DFT results

Q: What does r2SCAN+U+rVV10 give for VICl (C2/m, monoclinic)?
A: The hole density of states mass is 10 m_e, the effective density of valence states at 300 K is 7.9e+20 per cm³ and the distance to the next valence band of its spin is 0.00 eV.

Q: What does r2SCAN+rVV10 give for CaNp2Cl8 (C2/m, monoclinic)?
A: The hole density of states mass is 13 m_e, the effective density of valence states at 300 K is 1.2e+21 per cm³ and the distance to the next valence band of its spin is 0.00 eV.

Task: estimate the r2SCAN+rVV10 result for LiHBrCl (Cm, monoclinic).
Answer: hole density of states mass 2.4 m_e, effective density of valence states at 300 K 9.5e+19 per cm³ and distance to the next valence band 0.00 eV

Q: What does r2SCAN+rVV10 give for GdDyS2Cl2 (Pmm2, orthorhombic)?
A: The hole density of states mass is 1.8 m_e, the effective density of valence states at 300 K is 6.3e+19 per cm³ and the distance to the next valence band of its spin is 0.13 eV.